trigonal Pd2LaCaSb2 (P-3m1); DFT-PBEsol; computed band-gap energy: 0.00 eV
trigonal In3Sc2GaN6 (P3m1); DFT-PBEsol; G_VRH: 104.9 GPa; aggregate Young's modulus Y (VRH): 267.1 GPa; second-order elastic constant C11: 362.9 GPa; second-order elastic constant C12: 131.7 GPa; second-order elastic constant C13: 100.3 GPa
monoclinic ZrSe3 (P21/m), -1% uniaxial strain along [010]; r²SCAN+D3(BJ) (remark: without LO-TO splitting); maximum zone-center phonon frequency (no LO-TO splitting): 304 cm⁻¹ [expt.: unstrained ZrSe3 (P21/m): highest zone-centre phonon = 302 cm⁻¹ (298 K, Ag mode, Raman)]
orthorhombic Ti3NbSi4 (Pmm2); DFT-r2SCAN; volume per atom: 15.1 Å³/atom
HgZnCdSe3 (Cc), +2% uniaxial strain along [010]; Stillinger-Weber (force field); volume per atom: 26.3 Å³/atom
rhombohedral Zn4CdS2Se3 (R3m); DFT-PBEsol; E_f: -0.69 eV atom⁻¹
monoclinic Al2Ag2Se3Te (C2), -2% biaxial strain in the (001) plane; DFT-HSE06; computed band-gap energy: 2.26 eV
rhombohedral Fe2KIO6 (R3); DFT-PBEsol; E_f: -1.08 eV atom⁻¹
Ba2LaZrO6 (C2/m); DFT-r2SCAN; volume per atom: 16.8 Å³/atom
GaAlSb2 (Pmm2); r²SCAN+D4; E_f: -0.22 eV atom⁻¹
Mg2CdZnSe4 (P-42m), on the lattice of Mg2CdZnS4; DFT-r2SCAN; lowest Γ-point phonon frequency excluding acoustic modes (imaginary reported as negative): 22.85 cm⁻¹; ε_∞ (isotropic average): 5.239; directionally averaged long-wavelength refractive index: 2.289; Δn (n_e − n_o): -0.024
tetragonal Co2FeGe (P4/mmm); MACE-MPA-0 (machine-learned potential); volume per atom: 11.7 Å³/atom